cubic SrSnO3 in Pm-3m (P = 16 GPa) was studied in GW (G₀W₀@PBE), where its calculated E_gap equals 4.38 eV. As measured, SrSnO3 (Pnma) at ambient pressure has a band gap of 4.0 eV (approximate value).